Computed values

Compound & System & Theory & Remark & Arrhenius parameter E$_{a}$ of molecular desorption at 250 °C [eV] & 150 °C rate constant for desorption as the intact molecule, as log10(k/s⁻¹) & 250 °C rate constant for desorption as the intact molecule, as log10(k/s⁻¹) & 350 °C rate constant for desorption as the intact molecule, as log10(k/s⁻¹) & 450 °C rate constant for desorption as the intact molecule, as log10(k/s⁻¹) \\
\hline
amorphous HfO2 with 6.7 F per nm² & MoO2Cl2 adsorbed, 1.19 nm² cell & transition-state theory on optB88-vdW//r²SCAN+rVV10 & not checked against measurements; includes a rearrangement of the surface; one patch of a glass that a learned potential made; the slab has a lower form & 1.19 & 3.8 & 6.5 & 8.3 & 9.6 \\